DFT results

gaseous CH3CH(CH3)NCHCHNH (10 Pa in 100 Pa of N2) was studied in unimolecular rate theory on r²SCAN-D4//PBE0-D3(BJ) (remark: the same calculation in ωB97M-V missed its lab check on main-group rates; faster routes may be missing), where its log10 of the upper-bound overall first-order rate of one-step unimolecular decomposition in s⁻¹ at 100 °C equals -16.2, its log10 of the upper-bound overall first-order rate of one-step unimolecular decomposition in s⁻¹ at 200 °C equals -8.7, its log10 of the upper-bound overall first-order rate of one-step unimolecular decomposition in s⁻¹ at 300 °C equals -3.8, its log10 of the upper-bound overall first-order rate of one-step unimolecular decomposition in s⁻¹ at 400 °C equals -0.4 and its conservative (lower-bound) decomposition temperature, total one-step unimolecular rate of 0.01 s⁻¹ equals 350 °C.
Within unimolecular rate theory on PBE0-D3(BJ), gaseous cyclo[C(C(CH2)(CH3))CHCHC(CH3)CHCH] (10 Pa in 100 Pa of N2) (remark: the same calculation in ωB97M-V missed its lab check on main-group rates; faster routes may be missing) is found to have a log10 of the upper-bound overall first-order rate of one-step unimolecular decomposition in s⁻¹ at 100 °C of -32.8, a log10 of the upper-bound overall first-order rate of one-step unimolecular decomposition in s⁻¹ at 200 °C of -22.4, a log10 of the upper-bound overall first-order rate of one-step unimolecular decomposition in s⁻¹ at 300 °C of -15.5, a log10 of the upper-bound overall first-order rate of one-step unimolecular decomposition in s⁻¹ at 400 °C of -10.7 and a conservative (lower-bound) decomposition temperature, total one-step unimolecular rate of 0.01 s⁻¹ of 705 °C.
Within unimolecular rate theory on r²SCAN-D4//PBE0-D3(BJ), gaseous cyclo[C(CH2CH3)(SiCl3)CHCHCHCH] (10 Pa in 100 Pa of N2) (remark: the same calculation in ωB97M-V missed its lab check on main-group rates; faster routes may be missing) is found to have a log10 of the upper-bound overall first-order rate of one-step unimolecular decomposition in s⁻¹ at 100 °C of -14.7, a log10 of the upper-bound overall first-order rate of one-step unimolecular decomposition in s⁻¹ at 200 °C of -7.1, a log10 of the upper-bound overall first-order rate of one-step unimolecular decomposition in s⁻¹ at 300 °C of -2.1, a log10 of the upper-bound overall first-order rate of one-step unimolecular decomposition in s⁻¹ at 400 °C of 1.3 and a conservative (lower-bound) decomposition temperature, total one-step unimolecular rate of 0.01 s⁻¹ of 305 °C.
Within unimolecular rate theory on ωB97M(2)//PBE0-D3(BJ), gaseous cyclo[CH2CH2CH2CH2CH2] (10 Pa in 100 Pa of N2) (remark: the same calculation in ωB97M-V missed its lab check on main-group rates; faster routes may be missing) is found to have a log10 of the upper-bound overall first-order rate of one-step unimolecular decomposition in s⁻¹ at 100 °C of -38.8, a log10 of the upper-bound overall first-order rate of one-step unimolecular decomposition in s⁻¹ at 200 °C of -26.8, a log10 of the upper-bound overall first-order rate of one-step unimolecular decomposition in s⁻¹ at 300 °C of -18.9, a log10 of the upper-bound overall first-order rate of one-step unimolecular decomposition in s⁻¹ at 400 °C of -13.4 and a conservative (lower-bound) decomposition temperature, total one-step unimolecular rate of 0.01 s⁻¹ of 770 °C.